First-principles data

* the gas-phase reaction [Ge(OtBu)2]2 → 2 Ge(OtBu)2: a collision-limit estimate on r2SCAN-D4//PBE0-D3(BJ) (remark: not checked against measurements) log10 k∞ (s⁻¹), upper bound, 200 °C 9.7, log10 k∞ (s⁻¹), upper bound, 300 °C 11.6, log10 k∞ (s⁻¹), upper bound, 400 °C 13.0
* Si, calcium interstitial (Ca(i)), net spin 1 μB at charge +1 and 2 μB at charge 0: DD-r2SCAN (remark: the spin is unsure; depends on the cell's size; from an extrapolated curve; such barriers missed their lab check, and real ones can be far lower) classical electron-capture energy barrier from the crossing of the configuration-coordinate curves, initial charge +1 0.11 eV
* Ge (Fd-3m) with Ga on 1.56% of the Ge sites (6.8×10²⁰ cm⁻³), periodic array of neutral dopants, at the undoped r2SCAN lattice, no spin-orbit coupling, conduction band edge taken at L: LAK on r2SCAN geometries (remark: not checked against measurements) VBM position above EF 0.316 eV, conduction band edge energy measured from the Fermi level 1.036 eV
* VZn3 (Pm-3m): rev-vdW-DF2 (remark: not checked against measurements) harmonic formation free energy at 200 °C -0.010 eV atom⁻¹, harmonic formation free energy at 300 °C -0.001 eV atom⁻¹, harmonic formation free energy at 400 °C 0.008 eV atom⁻¹